Computed values

compound, symmetry, case, method, remark, result
PtPdTe3Se, "Cm, no. 8", -, rVV10, -, density of states within about 0.4 eV of the Fermi energy 0.471 states/eV per atom
CuBiIn4, "P4/mmm, no. 123", -, WC, -, density of states within about 0.4 eV of the Fermi energy 0.411 states/eV per atom
NiAl2, Fm-3m, -, HSE06, -, density of states within about 0.4 eV of the Fermi energy 0.373 states/eV per atom; highest Γ-point phonon frequency of the simulation cell 328.8 cm^-1
TiIr2Sn, I4/mmm, -, GGA-PBEsol, -, density of states within about 0.4 eV of the Fermi energy 0.489 states/eV per atom; highest Γ-point phonon frequency of the simulation cell 304.7 cm^-1
MgScTiCSn, "Pmmm, no. 47", -, LDA, -, density of states within about 0.4 eV of the Fermi energy 0.589 states/eV per atom
HfZr3Zn2N2, "Cm, no. 8", -, HSE06, -, "density of states within about 0.4 eV of the Fermi energy 0.346 states/eV per atom; energy of mixing ΔE_mix (reference states: Hf2ZnN and Zr2ZnN, both in space group R-3m) -2.522 meV per atom"
V2Pd8NiRu, "C2/m, no. 12", uniaxial strain ∥ [010]: +1.6%, GGA-PBEsol, -, density of states within about 0.4 eV of the Fermi energy 1.090 states/eV per atom; strain energy Es 2.212 meV per atom; axial stress under uniaxial loading (tensile positive) 3.144 GPa
ordered PtSe1.2Te0.8, "P3m1, no. 156", at p = 2 GPa, rVV10, -, density of states within about 0.4 eV of the Fermi energy 0.357 states/eV per atom
MoPd2Ir, "Cmcm, no. 63", -, optB86b-vdW, -, density of states within about 0.4 eV of the Fermi energy 0.861 states/eV per atom
Zr4SeS3, I4mm, -, LAK, -, density of states within about 0.4 eV of the Fermi energy 0.574 states/eV per atom
BaMgAl2Ga, "F222, no. 22", -, OFR2, -, "density of states within about 0.4 eV of the Fermi energy 0.362 states/eV per atom; energy of mixing ΔE_mix (reference states: BaMgGa3 and BaMgAl3, both in space group I-4m2) 31.58 meV per atom"
InAlGa2P2Bi2, "Amm2, no. 38", -, optB86b-vdW, -, density of states within about 0.4 eV of the Fermi energy 0.113 states/eV per atom
NbReMo2Se8, "Pmm2, no. 25", -, LDA, -, density of states within about 0.4 eV of the Fermi energy 0.441 states/eV per atom
Rh3Pd3Zn3InGa2, Cmm2, -, r²SCAN, -, density of states within about 0.4 eV of the Fermi energy 0.329 states/eV per atom
TiMo3S6Te2, "P3m1, no. 156", -, r²SCAN+D3(BJ), -, density of states within about 0.4 eV of the Fermi energy 0.221 states/eV per atom; shear modulus (VRH average) 33.40 GPa; Young's modulus E in the Hill approximation 82.93 GPa; elastic stiffness coefficient c11 185.3 GPa; elastic stiffness coefficient c12 49.72 GPa; elastic stiffness coefficient c13 12.35 GPa
Y3NiAl4, "Im-3m, no. 229", -, r²SCAN, -, density of states within about 0.4 eV of the Fermi energy 0.737 states/eV per atom
Lu6As2PSb3, "C2/m, no. 12", lattice fixed to that of La6As2PSb3, OFR2, -, density of states within about 0.4 eV of the Fermi energy 0.121 states/eV per atom
TaPt5, "P2/m, no. 10", -, r²SCAN+SOC, -, density of states within about 0.4 eV of the Fermi energy 0.662 states/eV per atom
Ga6N2P2SbAs, "P1, no. 1", -, HSE12s, -, density of states within about 0.4 eV of the Fermi energy 0.027 states/eV per atom
La2CuAuZn4SnGe, "Amm2, no. 38", -, GGA-PBEsol, -, "density of states within about 0.4 eV of the Fermi energy 0.403 states/eV per atom; shear modulus (VRH average) 35.75 GPa; Young's modulus E in the Hill approximation 94.40 GPa; highest Γ-point phonon frequency of the simulation cell 258.1 cm^-1; energy of mixing ΔE_mix (reference states: La2CuAuZn4Ge2 and La2CuAuZn4Sn2, both in space group Amm2) -2.204 meV per atom; polycrystalline Poisson's ratio ν (Hill average) 0.320"
YAgAl, "P-6m2, no. 187", -, WC, -, density of states within about 0.4 eV of the Fermi energy 0.627 states/eV per atom
Sn2Cd4SeTe5, P3m1, on the lattice of Sn2Ge4SeTe5, rev-vdW-DF2, doubtful, density of states within about 0.4 eV of the Fermi energy 0.291 states/eV per atom
Ba3Hf3Sb5P, "Cm, no. 8", -, LDA, -, density of states within about 0.4 eV of the Fermi energy 0.271 states/eV per atom
Co4HfNbSi4, "Cmmm, no. 65", -, r²SCAN-L, -, "density of states within about 0.4 eV of the Fermi energy 0.546 states/eV per atom; energy of mixing ΔE_mix (reference states: Co2HfSi2 and Co2NbSi2, both in space group I4/mmm) 2.215 meV per atom"